Computed values

Task: estimate the r²SCAN result for V₃W₃Ge₂ (R32).
Answer: shear modulus 136 GPa, Young's modulus 344 GPa, Poisson ratio 0.26, density 12.4 g/cm³, hydrostatic bulk modulus 244 GPa and universal anisotropy index 0.18

Task: estimate the r²SCAN result for La₂RhSi₂ (C2/m).
Answer: mean Bader basin volume (La) 23.0 Å³, mean Bader basin volume (Rh) 23.9 Å³ and mean Bader basin volume (Si) 23.5 Å³

Q: What does r²SCAN shifted to the HSE06 gap give for NdTa₃O₉ (P2₁/m)?
A: The refractive index at 589 nm (at 17° from c) is 2.11, the refractive index at 589 nm (at 20° from a) is 2.19 and the refractive index at 589 nm (along b) is 2.22.

Task: estimate the r²SCAN+U shifted to the HSE06 gap result for NiTh(PO4)2 (P-3m1).
Answer: onset of direct absorption at 1 per μm 6.12 eV, calculated onset above band gap 0.15 eV, onset of direct absorption at 10 per μm 6.35 eV, direct absorption at 589 nm 0.00 per μm and efficiency of an ideal solar cell 0.5 μm thick by direct absorption 0.0 %

Q: What does r²SCAN give for Hägg carbide (Fe₅C₂)?
A: The states at the Fermi level per eV per atom of its element (Fe 3d) is 0.53 and the states at the Fermi level per eV per atom of its element (C 2p) is 0.17.

Task: estimate the r²SCAN result for Ag₃Au₄Ga₂ (C2/m).
Answer: formation energy -0.12 eV per atom

Q: What does r²SCAN give for Sc₅Rh₆Cu (Immm) (remark: metallic, and in good metals electrons carry most of the heat)?
A: The bulk over shear modulus is 2.58, the longitudinal sound speed is 5.44 km/s, the transverse sound speed is 2.75 km/s, the mean sound speed is 3.08 km/s, the Debye temperature is 366 K and the minimum lattice thermal conductivity is 0.97 W/(m K).

Q: What does r²SCAN give for NdGeSi (Imma)?
A: The mean Bader basin volume (Nd) is 20.6 Å³, the mean Bader basin volume (Ge) is 23.6 Å³ and the mean Bader basin volume (Si) is 21.3 Å³.

Task: estimate the r²SCAN+rVV10 result for C₅H₅N₅O₅ (C2/c).
Answer: electrons per atom (filled shells, N 2p) 2.8 and band centre from the valence band top (filled shells, N 2p) -7.07 eV

Q: What does r²SCAN give for Th₂PuP₃ (Immm)?
A: The resistivity times mean free path along worst axis is 42.4 ×10⁻¹⁶ Ω m².

Task: estimate the r²SCAN result for Fe₂Ni₆Pt (C2/m).
Answer: nearest neighbours (Ni–Ni) 2.43 Å, nearest neighbours (Fe–Ni) 2.44 Å and nearest neighbours (Ni–Pt) 2.55 Å

Task: estimate the r²SCAN result for Rh₆Zn₅B (Immm).
Answer: field gradient Vzz (B) 0.44 ×10²¹ V/m², field gradient's asymmetry (B) 0.76, quadrupole coupling size (B) 0.433 MHz and highest NQR line (B) 0.236 MHz

Q: What does r²SCAN+rVV10 give for Ba₃UZrS₆ (R-3c)?
A: The quadrupole coupling size (Zr) is 38.6 MHz, the highest NQR line (Zr) is 11.6 MHz, the field gradient Vzz (S) is -1.22 ×10²¹ V/m², the field gradient's asymmetry (S) is 0.71, the quadrupole coupling size (S) is 2.05 MHz and the highest NQR line (S) is 1.11 MHz.

Task: estimate the r²SCAN+rVV10 result for NaSrScCl₆ (P-31c).
Answer: energy above hull 32 meV/atom, cohesive energy 4.23 eV/atom and density 2.53 g/cm³

Q: What does r²SCAN give for Ca₄Rh₂Zn₃ (C2/m)?
A: The elastic constant (C46) is -9.5 GPa.

Q: What does r²SCAN give for Sc₂RuGeSi (C2/m)?
A: The field gradient Vzz (Ru) is 3.75 ×10²¹ V/m², the field gradient's asymmetry (Ru) is 0.42, the quadrupole coupling size (Ru) is 41.7 MHz, the highest NQR line (Ru) is 12.1 MHz, the field gradient Vzz (Ge) is 8.92 ×10²¹ V/m² and the field gradient's asymmetry (Ge) is 0.02.